Simulation summary

At the HSE06 level, TaRuFeAl in F-43m shows a computed widest DOS gap near the Fermi level EF of 1.178 eV and a computed energy separation between the highest filled and lowest empty states of 1.178 eV.
At the LDA level, an indium dopant on a platinum site in Li2PtH6 (lithium hexahydridoplatinate(IV)) in Fm-3m (1 out of 8) shows a computed widest DOS gap near the Fermi level EF of 0.725 eV and a computed energy separation between the highest filled and lowest empty states of 0.000 eV.
At the PBEsol level, Cs2MnCl6 in Fm-3m shows a computed widest DOS gap near the Fermi level EF of 1.459 eV and a computed energy separation between the highest filled and lowest empty states of 1.459 eV.
According to r2SCAN, a neutral copper interstitial in Mg4CdZnSe6 in P2/m (48-atom host supercell) has a computed widest DOS gap near the Fermi level EF of 1.213 eV and a computed energy separation between the highest filled and lowest empty states of 0.000 eV.
According to rVV10, a zinc dopant on a bismuth site in GeBi2Te4 in R-3m (1 out of 8) has a computed widest DOS gap near the Fermi level EF of 0.658 eV and a computed energy separation between the highest filled and lowest empty states of 0.000 eV. In experiments on undoped GeBi2Te4 (R-3m), the band gap is 0.18 eV.
According to SOGGA11, a niobium dopant on an aluminum site in AlAs (aluminum arsenide) (1 out of 27) (remark: doubtful) has a computed widest DOS gap near the Fermi level EF of 0.755 eV. Experimentally, undoped AlAs (F-43m) has a band gap of 2.16 eV (approximate).
According to MS1, Rb5AuO2Po in P4/mmm has a computed widest DOS gap near the Fermi level EF of 1.429 eV and a computed energy separation between the highest filled and lowest empty states of 1.429 eV.
According to r2SCAN, a magnesium dopant on a phosphorus site in a sheet of AgP2VS6 (1 out of 4) (remark: not the ground state; doubtful) has a computed widest DOS gap near the Fermi level EF of 0.382 eV.